Calculations on an unsaturated bond on a Ga atom bonded to three N atoms, close to the interface of SiO₂ on the polar faces of Al₀.₂₅Ga₀.₇₅N (0.6 Å into the Al0.25Ga0.75N from interface 1, the metal face, (0001), of Al0.25Ga0.75N against SiO2, total charge 0, reaction: among the atoms of Ga-H + H2O, a step that breaks Ga-H and O-H and forms Ga-O and H-H) with HISS (remark: one path at one site in one model; not checked against measurements) yield an E_rel of the initial state (ref. charge-neutral passivated site alone and free H₂O) of -2.35 eV and an EFS relative to isolated neutral passivated site + H₂O(g) of -1.13 eV. With HSE, we obtain for a Ge dangling bond (backed by two Ge and one O) near the interface of Al2O3 on Ge(001) (0.3 Å into the Ge from interface 2, the lower (001) face of Ge against Al2O3, total charge 0, reaction: Ge-H + H2O → Ge-OH + H2) (remark: one path at one site in one model; not checked against measurements) an E_rel of the initial state (ref. charge-neutral passivated site alone and free H₂O) of 0.48 eV, a relative energy of the transition structure (zero: neutral passivated defect alone + gaseous H₂O) of 2.24 eV and an EFS relative to isolated neutral passivated site + H₂O(g) of 1.43 eV. Calculations on a Si dangling bond (backed by two O and one Si) near the interface of SiO2 on Si(111) (1.4 Å into the amorphous SiO2 from interface 1, total charge 0, reaction: Si-H + H2O → Si-OH + H2) with r²SCAN+rVV10 (remark: one path at one site in one model; not checked against measurements) yield an E_rel of the initial state (ref. charge-neutral passivated site alone and free H₂O) of -0.35 eV, a relative energy of the transition structure (zero: neutral passivated defect alone + gaseous H₂O) of 1.23 eV and an EFS relative to isolated neutral passivated site + H₂O(g) of -0.92 eV. Calculations on a threefold-coordinated Si atom with one dangling bond and three O neighbours, near the interface between SiO₂ and Si₀.₅Ge₀.₅(001) strained to the Si lattice (3.6 Å into the amorphous SiO2 from interface 2, total charge 0, reaction: Si-H + H2O → Si-OH + H2) with HSE (remark: one path at one site in one model; an end point may not be fully relaxed; not checked against measurements) yield an E_rel of the initial state (ref. charge-neutral passivated site alone and free H₂O) of -0.11 eV and a relative energy of the transition structure (zero: neutral passivated defect alone + gaseous H₂O) of 1.43 eV.